First-principles data

We ran PBEsol on the (11-20) surface of CdSiCTe [R3m] (7.8 Å film) and found that its ionization potential is 5.10 eV.
When a sheet of IrTe2 [P-3m1] (2 layers) is calculated with PBE, the average DOS within approximately ±0.2 eV of the Fermi level is 0.718 states/eV per atom.
We ran PBE on Mg6As3Bi [R-3m, #166] and found that its average DOS within approximately ±0.4 eV of the Fermi level is 0.168 states/eV per atom.
When ordered W0.5Mo0.5GeSi (010) [Cmmm, #65] (16.2 Å slab) is calculated with PET-MAD-S 1.6 (machine-learned potential), the surface energy per unit area is 1.58 J/m^2.
We ran PBE on a neutral As-on-Nb antisite defect (As_Nb) (site 2 of 2) in MoNbAs2 [P-3m1, #164] (32-atom supercell) and found that its average DOS within approximately ±0.4 eV of the Fermi level is 0.483 states/eV per atom.
When a neutral Nb-on-Y antisite defect (Nb_Y) in Mo4NbY [F-43m, #216] (24-atom supercell, elemental reference states) is calculated with PET-OMat-S (machine-learned potential), the defect formation energy is 0.11 eV.
We ran PBEsol on a sheet of Nb3SnSe8 and found that its ΔH_f is -0.62 eV atom⁻¹.
We ran PBEsol on a Cd atom occupying a Ga lattice site (Cd_Ga) in ordered InGa0.5Al0.5O3 [R3, #146] (1/4 substitution) and found that its lattice parameter along the a axis is 5.228 angstrom, its c-axis lattice parameter is 14.05 angstrom, its ⟨d_NN⟩ (dopant site, 6-fold coordination) is 2.220 angstrom and its relative change in volume per atom is 2.013 %.
When cubic trisodium bismuthide (110) (13.4 Å slab) is calculated with r2SCAN, the ionization potential is 3.53 eV.
We ran AM05 on Nb substituting for Ti (site 2 of 2) in La2Ti2O7 [Cmc21] (1 in 8) (remark: doubtful) and found that its total spin magnetic moment of the cell is 0.435 μ_B and its maximum local spin moment is 0.083 μ_B.
When AlCuNi (100) [I4mm, #107] (7.3 Å slab) is calculated with LDA (remark: doubtful: it includes the strain energy of another functional's geometry), the surface energy per unit area is 2.30 J/m^2.
We ran r2SCAN on a neutral Ti vacancy (V_Ti) (site 1 of 2) in strontium titanium trioxide [P6_3/mmc, #194] (30-atom supercell) (remark: doubtful) and found that its total spin magnetic moment of the cell is 4 μ_B.
We ran mBJ on a neutral Pb vacancy in PbCdSe2 [R-3m] (28-atom cell) and found that its theoretical largest E_g near the Fermi energy is 1.408 eV and its theoretical energy of the lowest unoccupied state relative to the highest occupied state is 0.000 eV.
We ran PBEsol on a neutral Pt vacancy (V_Pt) in NiPtTe2 [R3m, #160] (28-atom supercell, elemental reference states) and found that its defect formation energy is 1.07 eV.
When a Cd atom occupying a Sn lattice site (Cd_Sn) in δ-SnAu (1/16 substitution) is calculated with PBE, the average DOS within approximately ±0.4 eV of the Fermi level is 0.345 states/eV per atom.
Experiment gives Fe0.5Co0.5 (B2, Pm-3m) an ordered moment of 3 μB (for Fe, ordered alloy, approximate value, polarised neutron diffraction). We ran PBE on CoFe [Cmmm, #65] and found that its average DOS within approximately ±0.2 eV of the Fermi level is 0.857 states/eV per atom, its average v_F is 3.610 10⁵ m/s, its spin polarization near the Fermi level is -64.49 % and its maximum local spin moment is 2.612 μ_B.